Compound, Space group, Theory, net magnetization [μB per atom]
MgCoS₂, "R3m, #160", r2SCAN+rVV10, 0.00